DFT results

TiMoN2 (P-6m2), no spin by r²SCANh -> calculated density 7.41 g/cm³
FeCrTeO6 (P-42_1m) by r2SCAN -> calculated density 5.78 g/cm³, formation energy with respect to competing phases 1 meV per atom, cohesive energy 4.71 eV per atom
SrAg2SiS4 (I-42m) by r2SCAN -> calculated density 4.35 g/cm³, cohesive energy 4.02 eV per atom [measured: density = 4.379 g/cm³ (tetragonal, X-ray density)]
Pb2La4I3 (P-3m1) by r²SCAN+rVV10 -> calculated density 6.51 g/cm³, formation energy with respect to competing phases 14 meV per atom, cohesive energy 4.31 eV per atom, DOS(EF) 0.28 per eV per atom
Nd3AlO6 (Cmc2_1) by HSE06+D3 -> calculated density 6.46 g/cm³, formation energy with respect to competing phases 41 meV per atom
KNa2BaFeTi3Si4O18 (P1) by r²SCAN+U -> calculated density 3.59 g/cm³, formation energy with respect to competing phases 9 meV per atom
hexagonal Laves phase zirconium dialuminide by r2SCAN -> calculated density 4.58 g/cm³, formation energy with respect to competing phases -56 meV per atom, cohesive energy 4.90 eV per atom, DOS(EF) 0.30 per eV per atom [measured: density = 4.561 g/cm³ (X-ray density)]
TiTa8 (I4/mmm) by PBEsol -> calculated density 15.77 g/cm³, formation energy with respect to competing phases 23 meV per atom, DOS(EF) 1.50 per eV per atom
Sm2Dy3Ge4 (P2_1/c) by r2SCAN -> calculated density 8.12 g/cm³, formation energy with respect to competing phases -9 meV per atom, DOS(EF) 0.44 per eV per atom
CaW2O6 (Pnma) by r²SCANh -> calculated density 7.52 g/cm³, formation energy with respect to competing phases 98 meV per atom
Sr5Nb5O17 (Pnnm) by HSE06 -> calculated density 5.27 g/cm³, formation energy with respect to competing phases 5 meV per atom
Nb6SiC3 (P2_1/m) by r2SCAN -> calculated density 7.50 g/cm³, formation energy with respect to competing phases 148 meV per atom, cohesive energy 7.14 eV per atom, DOS(EF) 0.41 per eV per atom